Simulation summary

r2SCAN+rVV10 run on Pd3SrBa7 (Cm, monoclinic), (11-1) surface plane, terminated by 2 Ba, with Pd, 2 Ba and 2 Ba beneath and, on the other side, Sr-terminated, with Ba beneath finished: mean surface energy γ = 0.46 J m-2, mean tensile surface stress averaged over in-plane directions = 0.1 N/m
r2SCAN run on FeCo3Ga2 (P4/mmm), (001) surface, ending in Co over Fe and, on the other side, ending in Ga over Co and Ga finished: mean surface energy γ = 2.33 J m-2, mean tensile surface stress averaged over in-plane directions = 2.5 N/m
r2SCAN run on Zr9Pt11 (I4/m), (100) surface, ending in ZrPt (out of ZrPt3) over Zr and, on the other side, ending in 2 Pt (out of ZrPt3) over Zr finished: mean surface energy γ = 1.87 J m-2, mean tensile surface stress averaged over in-plane directions = 1.5 N/m
r2SCAN run on Al4CoMn3 (P4/mmm, tetragonal), (001) surface plane, Al-terminated, with Mn, Al and Co beneath and, on the other side, Mn-terminated, with Al, Mn and Al beneath finished: mean surface energy γ = 1.94 J m-2, mean tensile surface stress averaged over in-plane directions = 0.3 N/m
r2SCAN run on Mn2CeSi2 (I4/mmm, tetragonal), (001) surface plane, Ce-terminated, with Si beneath and, on the other side, Si-terminated, with 2 Mn beneath finished: mean surface energy γ = 1.64 J m-2, mean tensile surface stress averaged over in-plane directions = 0.1 N/m
r2SCAN+U run on Mn3SrTl4F12 (Im-3m, cubic), (100) surface plane, SrMn3F8-terminated, with F beneath and, on the other side, F-terminated, with Tl4F2 beneath finished: mean surface energy γ = 0.31 J m-2, mean tensile surface stress averaged over in-plane directions = 0.9 N/m
r2SCAN run on NbFe4Ru (F-43m), (110) surface, ending in half a plane of Fe over NbFe2Ru finished: mean surface energy γ = 2.58 J m-2, mean tensile surface stress averaged over in-plane directions = 2.4 N/m
r2SCAN run on NiZr4P (P4/mcc, tetragonal), (100) surface plane, Zr-terminated, with Ni beneath and, on the other side, Zr-terminated, with P beneath finished: mean surface energy γ = 2.08 J m-2, mean tensile surface stress averaged over in-plane directions = 1.7 N/m
r2SCAN run on luzonite-type InGa3P4 (P-43m), (110) surface, ending in P over 2 Ga and, on the other side, ending in InGaP2 over P finished: mean surface energy γ = 0.83 J m-2, depth of empty surface states below the conduction band minimum = 0.28 eV, mean tensile surface stress averaged over in-plane directions = 0.6 N/m
r2SCAN run on Sr2CaAg2Al7 (R-3m), (0001) surface, ending in Al over Sr and, on the other side, ending in Sr over 3 Al finished: mean surface energy γ = 0.82 J m-2, mean tensile surface stress averaged over in-plane directions = 1.8 N/m
r2SCAN run on niobium phosphide (NbP) (I41md, tetragonal), (103) surface plane, Nb-terminated, with NbP beneath and, on the other side, P-terminated, with NbP beneath finished: mean surface energy γ = 2.30 J m-2, mean tensile surface stress averaged over in-plane directions = 1.2 N/m
r2SCAN run on Al3Hf2 (Fdd2, orthorhombic), (111) surface plane, Hf-terminated, with Al beneath and, on the other side, Al-terminated, with Al and Hf beneath finished: mean surface energy γ = 2.01 J m-2, mean tensile surface stress averaged over in-plane directions = 2.0 N/m
r2SCAN run on ReTm2B6 (Pbam, orthorhombic), (010) surface plane, B-terminated, with TmB beneath and, on the other side, B-terminated, with B beneath finished: mean surface energy γ = 2.77 J m-2, mean tensile surface stress averaged over in-plane directions = 1.0 N/m
r2SCAN run on ordered Cd0.125Zn0.875Se (F-43m, cubic), (110) surface plane, Se-terminated, with Zn4Se2 beneath and, on the other side, CdZn3Se4-terminated, with Se beneath finished: mean surface energy γ = 0.40 J m-2, mean tensile surface stress averaged over in-plane directions = 0.3 N/m
r2SCAN+rVV10 run on C4H8CuN4O8 (C2/c, monoclinic), (100) surface plane, H2O3-terminated, with N and O beneath and, on the other side, H-terminated, with CN beneath finished: mean surface energy γ = 0.27 J m-2, depth of empty surface states below the conduction band minimum = 0.27 eV, mean tensile surface stress averaged over in-plane directions = 0.3 N/m
r2SCAN run on Mg3CuO4 (Pm-3m, cubic), (210) surface plane, terminated by a half-occupied layer of Mg2O2, with CuMgO2 beneath finished: mean surface energy γ = 1.71 J m-2, mean tensile surface stress averaged over in-plane directions = 2.4 N/m